Compound	Symmetry	Method	Remark	ω_max(Γ) [1/cm]
GaAuSSe	I2₁2₁2₁, #24	SevenNet-0 (machine-learned potential)	doubtful: it relaxed to a cell whose proportions differ from the given one's by over 8%; without LO-TO splitting	283